Formula & System & Theory & Remark & Result \\
\hline
amorphous indium gallium zinc oxide with an atomic ratio of In:Ga:Zn = 1:1:4 & Zn atom (bonded to 4 O; 3.59 Å from the defect) at interstitial H (charge +1; as a hydroxyl; nearest metals Zn at 2.5 Å, Zn at 2.5 Å, Zn at 2.6 Å, Zn at 2.7 Å and Ga at 3.2 Å) & HSE06 on r²SCAN geometries & such values missed their lab check; a learned potential made the glass; the sign means little, as η is near 1 & ⁶⁷Zn quadrupole coupling constant (C_Q) 14.3 MHz \\
amorphous indium gallium zinc oxide with an atomic ratio of In:Ga:Zn = 1:3:6 & Zn atom (bonded to 4 O at 1.93 to 2.11 Å), defect-free, melt-quenched sample 3 & r²SCAN with semicore states & such values missed their lab check; a learned potential made the glass & ⁶⁷Zn quadrupole coupling constant (C_Q) 21.8 MHz \\
InGaZnO4 (amorphous, quench rate = 270 K/ps) & Zn atom (bonded to 4 O; 2.38 Å from the defect) at interstitial H (charge +1; as a hydroxyl; nearest metals Ga at 2.4 Å, Zn at 2.4 Å, Zn at 2.6 Å, Zn at 2.9 Å and Zn at 3.2 Å) & HSE06 on r²SCAN geometries & such values missed their lab check; a learned potential made the glass & ⁶⁷Zn quadrupole coupling constant (C_Q) -21.3 MHz \\
gallium zinc oxide (amorphous, 5 Ga per 1 Zn) & Zn atom (bonded to 5 O at 1.99 to 2.38 Å), defect-free, melt-quenched sample 2 & r²SCAN with semicore states & such values missed their lab check; a learned potential made the glass; the sign means little, as η is near 1 & ⁶⁷Zn quadrupole coupling constant (C_Q) 11.7 MHz \\
indium zinc oxide (amorphous, 1 In per 3 Zn) & Zn atom (bonded to 4 O; 3.19 Å from the defect) at an O vacancy holding one H (charge +1; as H on metal; the missing O was bonded to 1 In and 3 Zn; nearest metals Zn at 2.0 Å, Zn at 2.0 Å, In at 2.4 Å, Zn at 2.4 Å and Zn at 3.2 Å) & HSE06 on r²SCAN geometries & such values missed their lab check; a learned potential made the glass & ⁶⁷Zn quadrupole coupling constant (C_Q) 21.4 MHz \\
amorphous In-Zn oxide (In:Zn = 1:2) & Zn atom (bonded to 4 O; 3.47 Å from the defect) at interstitial H (charge -1; as a hydroxyl; nearest metals Zn at 2.5 Å, Zn at 2.5 Å, Zn at 2.7 Å, In at 2.9 Å and Zn at 3.1 Å) & r2SCAN meta-GGA & such values missed their lab check; a learned potential made the glass; it may ionize in a larger cell; metals trap two of the electrons, and in HSE06 such forms are almost never as stable as charge +1; includes a lasting rearrangement of the glass & ⁶⁷Zn quadrupole coupling constant (C_Q) -11.7 MHz; η (EFG) 0.74 \\
amorphous In-Ga-Zn oxide (In:Ga:Zn = 3:1:2) & Zn atom (bonded to 4 O; 3.58 Å from the defect) at an O vacancy (charge 0; the missing O was bonded to 2 In and 1 Ga; nearest metals Ga at 1.5 Å, In at 1.8 Å, In at 2.5 Å, Ga at 3.4 Å and Zn at 3.5 Å) & LAK on r²SCAN geometries & such values missed their lab check; a learned potential made the glass; the sign means little, as η is near 1 & ⁶⁷Zn quadrupole coupling constant (C_Q) 18.7 MHz \\
amorphous indium gallium zinc oxide with an atomic ratio of In:Ga:Zn = 2:1:3 & Zn atom (bonded to 5 O; 2.94 Å from the defect) at interstitial H (charge +1; as a hydroxyl; nearest metals Zn at 2.5 Å, In at 2.7 Å, In at 2.7 Å, In at 2.7 Å and Zn at 2.9 Å) & LAK on r²SCAN geometries & such values missed their lab check; a learned potential made the glass; includes a lasting rearrangement of the glass & ⁶⁷Zn quadrupole coupling constant (C_Q) 14.2 MHz \\
amorphous In-Ga-Zn oxide (In:Ga:Zn = 4:1:1) & Zn atom (bonded to 4 O; 2.51 Å from the defect) at interstitial H (charge +1; as a hydroxyl; nearest metals Zn at 2.5 Å, In at 2.6 Å, Ga at 2.6 Å, In at 2.7 Å and In at 3.0 Å) & HSE06 on r²SCAN geometries & such values missed their lab check; a learned potential made the glass & ⁶⁷Zn quadrupole coupling constant (C_Q) 21.2 MHz \\
amorphous indium gallium zinc oxide with an atomic ratio of In:Ga:Zn = 5:1:6 & Zn atom (bonded to 4 O; 3.56 Å from the defect) at interstitial H (charge -1; as a hydroxyl; nearest metals Zn at 2.4 Å, Zn at 2.5 Å, In at 2.7 Å, Zn at 2.9 Å and Zn at 3.3 Å) & HSE06 on r²SCAN geometries & such values missed their lab check; a learned potential made the glass; it may ionize in a larger cell; metals trap two of the electrons, and in HSE06 such forms are almost never as stable as charge +1 & ⁶⁷Zn quadrupole coupling constant (C_Q) 23.5 MHz \\
amorphous indium gallium zinc oxide with an atomic ratio of In:Ga:Zn = 2:1:1 & Zn atom (bonded to 4 O; 3.94 Å from the defect) at an O vacancy holding two H (charge 0; as two H on metals; the missing O was bonded to 4 In; nearest metals In at 1.9 Å, In at 2.4 Å, In at 2.6 Å, In at 3.5 Å and In at 3.6 Å) & r2SCAN meta-GGA & such values missed their lab check; a learned potential made the glass; includes a lasting rearrangement of the glass & ⁶⁷Zn quadrupole coupling constant (C_Q) 19.3 MHz; η (EFG) 0.69 \\
amorphous In-Ga-Zn oxide (In:Ga:Zn = 4:2:3) & Zn atom (neighbours O at 1.94, 1.94 and 2.01 Å; H at 1.70 Å; nearest metal In at 2.97 Å; 1.7 Å from the defect) at interstitial H (charge -1; as H on metal; nearest metals Zn at 1.7 Å, Zn at 1.8 Å, In at 2.4 Å, In at 3.2 Å and Ga at 3.2 Å) & HSE06 on r²SCAN geometries & such values missed their lab check; a learned potential made the glass; usually not the lowest form at this charge; includes a lasting rearrangement of the glass & ⁶⁷Zn quadrupole coupling constant (C_Q) 22.2 MHz; η (EFG) 0.47 \\